DFT results

We ran LC-ωPBE-D3(BJ)/SMD//B3LYP-D4 with no outer waters on the aqueous equilibrium [SiF(OH)3] + HF ⇌ [SiF2(OH)2] + H2O (remark: not checked against measurements, and ωB97M-V/SMD's mean absolute error on binding constants is 8.1 log units) and found that its log K at 25 °C is 4.5. When the reaction of [Hf(OH)4(H2O)2] with C2H4O2 in water to give [Hf(C2H3O2)(OH)3(H2O)2] and H2O (ligand, in any protonation state: acetate) is calculated with ωB97M-V/SMD//B3LYP-D4 with no outer waters (remark: not checked against measurements, and ωB97M-V/SMD's mean absolute error on binding constants is 8.1 log units), the log K at 25 °C is 5.4 and the standard reaction free energy ΔG° at 25 °C is -30.9 kJ/mol. We ran PBE0-D3(BJ)/SMD//B3LYP-D4 with no outer waters on [SiO(C6H4O2)(OH)2]2- + C6H6O2 = [Si(C6H4O2)2(OH)2]2- + H2O (aqueous) (ligand, in any protonation state: catecholate) (remark: not checked against measurements, and ωB97M-V/SMD's mean absolute error on binding constants is 8.1 log units) and found that its log K at 25 °C is 10.2. When the solution-phase equilibrium C2H5NO2 + [Hf(OH)2(H2O)6]²⁺ ⇌ [Hf(C2H5NO2)(OH)2(H2O)3]²⁺ + 3 H2O (solvent: water) (ligand, in any protonation state: glycinate) is calculated with ωB97M-V/SMD//B3LYP-D4 with 12 explicit outer waters (remark: not checked against measurements, and ωB97M-V/SMD's mean absolute error on binding constants is 1.8 log units), the log K at 25 °C is 5.0 and the standard reaction free energy ΔG° at 25 °C is -28.3 kJ/mol. When the formation of [WO3F(OH)]²⁻ from [WO4]²⁻ and HF in aqueous solution is calculated with r²SCAN-D4/SMD//B3LYP-D4 with 12 explicit outer waters (remark: not checked against measurements, and ωB97M-V/SMD's mean absolute error on binding constants is 1.8 log units), the log K at 25 °C is -0.4. We ran PBE0-D3(BJ)/SMD//B3LYP-D4 with no outer waters on the substitution step from [SiF3(OH)2]⁻ to [SiF4(OH)]⁻ in water (HF consumed, H2O released) (remark: not checked against measurements, and ωB97M-V/SMD's mean absolute error on binding constants is 8.1 log units) and found that its log K at 25 °C is 6.7. When the aqueous equilibrium [MoO2Cl(OH)(H2O)2] + Cl⁻ + H⁺ ⇌ [MoO2Cl2(H2O)2] + H2O is calculated with ωB97M-V/SMD//B3LYP-D4 with 12 explicit outer waters plus a DLPNO-CCSD(T) correction found without them (remark: not checked against measurements, and ωB97M-V/SMD's mean absolute error on binding constants is 1.8 log units), the log K at 25 °C is -3.2. We ran ωB97M-V/SMD//B3LYP-D4 with 12 explicit outer waters plus a DLPNO-CCSD(T) correction found without them on the aqueous equilibrium [NbO(OH)4(H2O)]⁻ + C2H5NO2 ⇌ [NbO(C2H4NO2)(OH)3]⁻ + 2 H2O (ligand, in any protonation state: glycinate) (remark: not checked against measurements, and ωB97M-V/SMD's mean absolute error on binding constants is 1.8 log units) and found that its log K at 25 °C is 3.1. We ran r²SCAN-D4/SMD//B3LYP-D4 with 12 explicit outer waters on the reaction [ReO2(O2)(OH)(H2O)] + H2O2 ⇌ [ReO3(HO2)(H2O2)(H2O)] in aqueous solution (ligand, in any protonation state: peroxide) (remark: not checked against measurements, and ωB97M-V/SMD's mean absolute error on binding constants is 1.8 log units; a species may have a lower form; a species often fell apart among outer waters) and found that its log K at 25 °C is 1.5. When the formation of [WO(C2H2O3)(OH)2(H2O)] from [WO2(OH)2(H2O)2] and C2H4O3 in aqueous solution with release of 2 H2O (ligand, in any protonation state: glycolate) is calculated with PBE0-D3(BJ)/SMD//B3LYP-D4 with no outer waters (remark: not checked against measurements, and ωB97M-V/SMD's mean absolute error on binding constants is 8.1 log units), the log K at 25 °C is 5.1. When the aqueous equilibrium [Ge(OH)6]²⁻ + C4H6O6 ⇌ [Ge(C4H3O6)(OH)3]²⁻ + 3 H2O (ligand, in any protonation state: L-tartrate) is calculated with ωB97M-V/SMD//B3LYP-D4 with 12 explicit outer waters (remark: not checked against measurements, and ωB97M-V/SMD's mean absolute error on binding constants is 1.8 log units), the log K at 25 °C is 17.4 and the standard reaction free energy ΔG° at 25 °C is -99.2 kJ/mol. We ran PBE0-D3(BJ)/SMD//B3LYP-D4 with 12 explicit outer waters on the aqueous equilibrium [MoO3(H3SiO4)]⁻ + H4SiO4 ⇌ [MoO2(H3SiO4)2(OH)]⁻ (ligand, in any protonation state: silicate) (remark: not checked against measurements, and ωB97M-V/SMD's mean absolute error on binding constants is 1.8 log units) and found that its log K at 25 °C is -6.4.